gaseous Re(SiHCl2)Cl4 was studied in r2SCAN-D4//ωB97X-D3(BJ) (remark: the singlet is spin-contaminated, so the true gap may be twice this; strong spin-orbit coupling is left out), where its energy of the singlet relative to the triplet equals 32.8 kJ/mol.
Within PBE0-D3(BJ)//ωB97X-D3(BJ), gaseous Ni(CH3C(O)O)Cl (remark: the singlet is spin-contaminated, so the true gap may be twice this) is found to have an energy of the singlet relative to the triplet of 40.0 kJ/mol.
Within ωB97M-V//ωB97X-D3(BJ), gaseous Re(HCOO)Cl4 (remark: the singlet is spin-contaminated, so the true gap may be twice this; strong spin-orbit coupling is left out) is found to have an energy of the singlet relative to the triplet of 30.6 kJ/mol.
Within ωB97M-V//ωB97X-D3(BJ), gaseous Mo(SiBrF2)Br3 (remark: the singlet is spin-contaminated, so the true gap may be twice this) is found to have an energy of the singlet relative to the triplet of 37.1 kJ/mol.
Within PW6B95-D3(BJ)//ωB97X-D3(BJ), gaseous Ni(CH3S)Cp (remark: the singlet is spin-contaminated, so the true gap may be twice this) is found to have an energy of the singlet relative to the triplet of 36.4 kJ/mol.
gaseous Mo(CH3O)I3 was studied in ωB97M-V//ωB97X-D3(BJ) (remark: the singlet is spin-contaminated, so the true gap may be twice this), where its energy of the singlet relative to the triplet equals 32.7 kJ/mol.